According to DFT (r2SCAN), YScZn in Pnma has an average Bader volume per Y atom of 18.7 Å3, an average Bader volume per Sc atom of 16.0 Å3 and an average Bader volume per Zn atom of 34.4 Å3.

At the DFT (r2SCAN) level, SrDy2S4 (strontium dysprosium sulfide) in Pnma shows an average Bader volume per Sr atom of 18.9 Å3, an average Bader volume per Dy atom of 15.7 Å3 and an average Bader volume per S atom of 30.4 Å3.

At the DFT (r2SCAN) level, Y2Ru5InSi2 in P4/mbm shows an average Bader volume per Y atom of 13.9 Å3, an average Bader volume per Ru atom of 19.7 Å3, an average Bader volume per In atom of 17.2 Å3 and an average Bader volume per Si atom of 10.5 Å3.

According to DFT (r2SCAN), VPd9Sb2 in P4/mmm has an average Bader volume per V atom of 10.4 Å3, an average Bader volume per Pd atom of 16.0 Å3 and an average Bader volume per Sb atom of 17.1 Å3.

According to r2SCAN+rVV10, K6MoP4 (potassium molybdenum phosphide) in P63mc has an average Bader volume per K atom of 23.2 Å3, an average Bader volume per Mo atom of 17.0 Å3 and an average Bader volume per P atom of 43.1 Å3.

According to r2SCAN+rVV10, CuScSnTe3 (copper scandium tin telluride) in Pnma has an average Bader volume per Cu atom of 15.2 Å3, an average Bader volume per Sc atom of 11.9 Å3, an average Bader volume per Sn atom of 24.7 Å3 and an average Bader volume per Te atom of 35.6 Å3.

According to r2SCAN+rVV10, CaSc2Te4 (calcium scandium telluride) in Cmcm has an average Bader volume per Ca atom of 15.1 Å3, an average Bader volume per Sc atom of 11.8 Å3 and an average Bader volume per Te atom of 42.1 Å3.

According to DFT (r2SCAN), CrTh2N3 (chromium thorium nitride) in Immm has an average Bader volume per Cr atom of 12.2 Å3, an average Bader volume per Th atom of 18.6 Å3 and an average Bader volume per N atom of 12.8 Å3.

At the DFT (r2SCAN) level, intermetallic Cr3NiIr4 in I4/mmm shows an average Bader volume per Cr atom of 9.3 Å3, an average Bader volume per Ni atom of 10.2 Å3 and an average Bader volume per Ir atom of 17.0 Å3.

At the r2SCAN+rVV10 level, Ga2BiAs in R3m shows an average Bader volume per Ga atom of 19.7 Å3, an average Bader volume per Bi atom of 36.8 Å3 and an average Bader volume per As atom of 31.2 Å3.

At the r2SCAN+rVV10 level, zinc blende InAs shows an average Bader volume per In atom of 23.4 Å3 and an average Bader volume per As atom of 32.9 Å3.

At the DFT (r2SCAN) level, Mg2Rh3Si (magnesium rhodium silicide) in Cmmm shows an average Bader volume per Mg atom of 5.0 Å3, an average Bader volume per Rh atom of 20.6 Å3 and an average Bader volume per Si atom of 10.9 Å3.

At the DFT (r2SCAN) level, FePt9Ga2 in P4/mmm shows an average Bader volume per Fe atom of 9.4 Å3, an average Bader volume per Pt atom of 16.5 Å3 and an average Bader volume per Ga atom of 10.3 Å3.

At the DFT (r2SCAN) level, Tl3AlCr2Se6 (thallium aluminum chromium selenide) in C2/m shows an average Bader volume per Tl atom of 28.6 Å3, an average Bader volume per Al atom of 5.8 Å3, an average Bader volume per Cr atom of 11.1 Å3 and an average Bader volume per Se atom of 28.5 Å3.

At the r2SCAN+U level, MgZnCoF6 (magnesium zinc cobalt fluoride) in P-31c shows an average Bader volume per Mg atom of 4.6 Å3, an average Bader volume per Zn atom of 8.4 Å3, an average Bader volume per Co atom of 9.0 Å3 and an average Bader volume per F atom of 13.0 Å3.

At the r2SCAN+rVV10 level, CuIn5Te8 in C2 shows an average Bader volume per Cu atom of 17.3 Å3, an average Bader volume per In atom of 24.6 Å3 and an average Bader volume per Te atom of 41.9 Å3.